RPBE//rev-vdW-DF2 run on C* on N-precovered, Al/Sc-terminated Al3Sc(111) (14.6 N/nm²), slab cell with a surface area of 1.16 nm² (remark: the same calculation in rev-vdW-DF2 missed its lab check on clean surfaces; the surface itself rearranges; the layer rearranges into a higher form than its reference, and a lower one may exist; the layer has a lower arrangement that the search missed; may include a further rebuilding of the surface) finished: formation energy (against CH4(g) and H2(g)) = 0.63 eV
DD-PBE0 run on interstitial Cl in amorphous In-Ga-Zn oxide (In:Ga:Zn = 3:1:1), at a site where it rests at charge -1 as a chloride ion, with Cl bonded to In at 2.60 Å, In at 2.65 Å, In at 2.85 Å, Fermi level at the conduction band minimum, against ½Cl2 (remark: a learned potential made the glass; not checked against measurements; one site in one model) finished: formation energy (charge -1) = -0.99 eV
HSE06 run on chlorine substituting for oxygen in amorphous InGaZnO4, average over sites, Fermi energy at the conduction band bottom, with respect to ½Cl2 and ½O2 (remark: a learned potential made the glass; not checked against measurements; some of its traps are shallow in r2SCAN, and may ionise in a larger cell) finished: formation energy (charge -1) = 3.18 eV
optB88-vdW//rev-vdW-DF2 run on N(CH3)2 on the mixed silicon/titanium-terminated Ti5Si3 (0001) surface (remark: the same calculation in rev-vdW-DF2 missed its lab check; the program warned about an electronic state) finished: formation energy (against CH4(g), NH3(g) and H2(g)) = 0.19 eV
rev-vdW-DF2 run on AlH2Cp adsorbed on Al/Ni-terminated NiAl(110) (remark: this method missed its lab check; some starts fell apart, so it may be short-lived) finished: formation energy (against AlH2Cp(g)) = -2.07 eV, formation energy (against Al(s), CH4(g) and H2(g)) = 4.51 eV
HSE06 run on Cl interstitial in 2:2:1 (In:Ga:Zn) amorphous In-Ga-Zn oxide, at a site where it rests at charge -1 as a chloride ion, with Cl bonded to In at 2.60 Å, In at 2.61 Å, In at 2.65 Å, In at 2.86 Å, Fermi level at the conduction band minimum, against ½Cl2 (remark: a learned potential made the glass; not checked against measurements; one site in one model) finished: formation energy (charge -1) = -0.82 eV
RPBE//rev-vdW-DF2 run on Cu(CH3C(CH2)CH3) adsorbed on Al-terminated θ-CuAl2(001) (remark: the same calculation in rev-vdW-DF2 missed its lab check) finished: formation energy (against Cu(s), CH4(g) and H2(g)) = 3.60 eV
rev-vdW-DF2 run on cyclo[CH2CH2CHCHCH] adsorbed on Si-terminated tetragonal MoSi2(112) (remark: this method missed its lab check; the surface itself rearranges) finished: formation energy (against CH4(g) and H2(g)) = 3.90 eV
HSE06 run on one N atom replacing one O atom in amorphous In-Ga-Zn oxide (In:Ga:Zn atomic ratio 1:1:2), O site originally coordinated by two Ga (1.86, 1.88 Å) and one Zn (1.99 Å), Fermi level at the CBM, referenced to ½N2 and ½O2 (remark: a learned potential made the glass; not checked against measurements, and a related check on crystals missed; one site in one model) finished: formation energy (charge -1) = 3.69 eV
HSE06 run on interstitial Cl in amorphous In-Ga-Zn oxide (In:Ga:Zn = 5:1:6), at a site where it rests at charge -1 as a chloride ion, with Cl bonded to Zn at 2.33 Å, Zn at 2.47 Å, Zn at 2.65 Å, Fermi level at the conduction band minimum, against ½Cl2 (remark: a learned potential made the glass; not checked against measurements; one site in one model) finished: formation energy (charge -1) = -0.25 eV
r2SCAN run on F on O's site in amorphous In-Ga-Zn oxide (In:Ga:Zn = 1:4:1), at an O site originally bonded to Zn at 1.96 Å, Zn at 1.98 Å, Ga at 2.02 Å, In at 2.17 Å, Fermi level at the conduction band minimum, against ½F2 and ½O2 (remark: a learned potential made the glass; not checked against measurements; one site in one model) finished: formation energy (charge +1) = -0.82 eV, formation energy (charge -1) = 0.29 eV
r²SCAN+rVV10//rev-vdW-DF2 run on Mo((CH3)3CNH)((CH3)3CN)(NH) adsorbed on Mo/N-terminated β-Mo2N(001) (remark: the same calculation in rev-vdW-DF2 missed its lab check) finished: formation energy (against Mo(s), CH4(g), NH3(g) and H2(g)) = 3.08 eV
r²SCAN+rVV10//rev-vdW-DF2 run on NH2 adsorbed on Si-terminated TaSi2(10-12) (remark: the same calculation in rev-vdW-DF2 missed its lab check) finished: formation energy (against NH3(g) and H2(g)) = -1.36 eV
r2SCAN run on interstitial O in amorphous In-Ga-Zn oxide (In:Ga:Zn = 1:3:6), at a site where it rests at charge 0 as a peroxide ion, with O bonded to Ga at 1.94 Å, Ga at 1.97 Å, Zn at 2.35 Å, and O bonded to Zn at 2.06 Å, Zn at 2.32 Å, Zn at 2.49 Å, Fermi level at the conduction band minimum, against ½O2 (remark: a learned potential made the glass; not checked against measurements, and a related check on crystals missed; one site in one model) finished: formation energy (charge -2) = -1.46 eV
optB88-vdW//rev-vdW-DF2 run on CHCHCHCCH_ads on ruthenium (10-11) (remark: the same calculation in rev-vdW-DF2 missed its lab check) finished: formation energy (against CH4(g) and H2(g)) = 3.74 eV
HSE06 run on Cl on O's site in amorphous In-Ga oxide (In:Ga = 1:2), at an O site originally bonded to Ga at 1.82 Å, In at 2.10 Å, In at 2.21 Å, Fermi level at the conduction band minimum, against ½Cl2 and ½O2 (remark: a learned potential made the glass; not checked against measurements; one site in one model) finished: formation energy (charge +1) = 1.44 eV
r2SCAN run on V_O near the interface of SiO2 on Si0.75Ge0.25(110), Si0.75Ge0.25 lattice-matched in plane to Si, a-SiO2, distance to interface 2: 0.6 Å, site coordination: 2 Si, EF = E_VBM(Si0.75Ge0.25), reference: O2 molecule (remark: one site in one model; not checked against measurements) finished: formation energy (charge +1) = 7.49 eV, formation energy (charge 0) = 4.55 eV
DD-PBE0 run on an interstitial N2 molecule in amorphous Ga-Zn oxide (Ga:Zn = 2:1), at a site beside a void where it rests at charge 0 as an N2 molecule, with N bonded to no metal, and N bonded to no metal, Fermi level at the conduction band minimum, against N2 gas (remark: a learned potential made the glass; not checked against measurements; without dispersion; one site in one model) finished: formation energy (charge 0) = 0.53 eV
r²SCAN+rVV10//rev-vdW-DF2 run on CNH2 adsorbed on W(110) (remark: the same calculation in rev-vdW-DF2 missed its lab check) finished: formation energy (against CH4(g), NH3(g) and H2(g)) = 0.22 eV
r²SCAN+rVV10//rev-vdW-DF2 run on CH3CCHCCH2 adsorbed on Al/Ir-terminated IrAl(110) (remark: the same calculation in rev-vdW-DF2 missed its lab check) finished: formation energy (against CH4(g) and H2(g)) = 5.21 eV
RPBE//rev-vdW-DF2 run on CHC adsorbate on the Si termination of HfSi(210) (axis convention b < c < a) (remark: the same calculation in rev-vdW-DF2 missed its lab check) finished: formation energy (against CH4(g) and H2(g)) = 3.58 eV
HSE06 run on H interstitial near the Al2O3/Al0.25Ga0.75N(0001) interface, 5.0 Å into the Al0.25Ga0.75N from interface 2, the N face, (000-1), of Al0.25Ga0.75N against Al2O3, bonded to 1 Ga + 1 N at charge +1, bonded to 1 Al + 2 Ga at charge -1, Fermi level at the VBM of Al0.25Ga0.75N, against H2 molecules (remark: one site in one model; not checked against measurements) finished: formation energy (charge +1) = -0.78 eV, formation energy (charge 0) = 2.97 eV, formation energy (charge -1) = 5.02 eV
optB88-vdW//rev-vdW-DF2 run on Ni(Me-amd) adsorbed on Si-terminated NiSi2(111), Me-amd: N,N'-dimethylacetamidinate (remark: the same calculation in rev-vdW-DF2 missed its lab check) finished: formation energy (against Ni(s), CH4(g), NH3(g) and H2(g)) = 2.25 eV
RPBE//rev-vdW-DF2 run on HfHN on the mixed hafnium/nitrogen-terminated HfN (100) surface (remark: the same calculation in rev-vdW-DF2 missed its lab check; the program warned about an electronic state) finished: formation energy (against Hf(s), NH3(g) and H2(g)) = 0.02 eV
RPBE//rev-vdW-DF2 run on CHCHCC* on Al-terminated Al3Ti(110) (remark: the same calculation in rev-vdW-DF2 missed its lab check) finished: formation energy (against CH4(g) and H2(g)) = 6.50 eV
rev-vdW-DF2 run on NH2 adsorbed on Rh(111) precovered with 1.3 (Cp) per nm², 1.57 nm² cell (remark: this method missed its lab check on clean surfaces) finished: formation energy (against NH3(g) and H2(g)) = -0.39 eV
rev-vdW-DF2 run on TiF2 on the mixed nitrogen/titanium-terminated TiN (100) surface (remark: this method missed its lab check) finished: formation energy (against Ti(s), HF(g) and H2(g)) = -3.72 eV
rev-vdW-DF2 run on IrH(CO) adsorbed on Ir(111) (remark: this method missed its lab check) finished: formation energy (against Ir(s), CH4(g), H2O(g) and H2(g)) = 1.65 eV
r²SCAN+rVV10//rev-vdW-DF2 run on IrF adsorbed on Si-terminated IrSi(011) (axes b < a < c) (remark: the same calculation in rev-vdW-DF2 missed its lab check) finished: formation energy (against Ir(s), HF(g) and H2(g)) = 0.68 eV
RPBE//rev-vdW-DF2 run on CCHCHCHCO_ads on cobalt (0001) (remark: the same calculation in rev-vdW-DF2 missed its lab check) finished: formation energy (against CH4(g), H2O(g) and H2(g)) = 7.92 eV
optB88-vdW//rev-vdW-DF2 run on AlH(acac)* on Cu(111), acac: acetylacetonate (remark: the same calculation in rev-vdW-DF2 missed its lab check) finished: formation energy (against Al(s), CH4(g), H2O(g) and H2(g)) = 2.40 eV
HISS run on N2 as a molecular interstitial in an amorphous oxide with cation composition Ga:Zn = 5:1, next to a void, where at charge 0 it settles as molecular N2, both N atoms lacking metal bonds, Fermi level at the bottom of the conduction band, N2 gas as the reference state (remark: a learned potential made the glass; not checked against measurements; without dispersion; one site in one model) finished: formation energy (charge 0) = 1.45 eV